When a neutral Zr antisite on the Zn site in monoclinic Zr4ZnO2 (P2_1/m, no. 11) (28-atom simulation cell, with respect to the elemental phases) is calculated with SG4 (remark: doubtful: it includes the strain energy of another functional's geometry), the defect formation energy is 2.08 eV.

When a neutral Pt vacancy (site 1 of 3) in tetragonal Mg2Pt4AlSi3 (P-4m2, no. 115) (40-atom simulation cell, with respect to the elemental phases) is calculated with rev-vdW-DF2 (remark: doubtful: it includes the strain energy of another functional's geometry), the defect formation energy is 1.56 eV.

When a neutral Sc antisite on the Sb site in tetragonal SrScSb (P4/nmm, no. 129) (24-atom simulation cell, with respect to the elemental phases) is calculated with SevenNet-l3i5 (machine-learned potential), the defect formation energy is 3.70 eV.

We ran DFT-PBEsol on a neutral Ba vacancy in cubic Ba4Sb3 (I-43d, no. 220) (28-atom host supercell, Ba-rich regime) and found that its defect formation energy is 3.60 eV.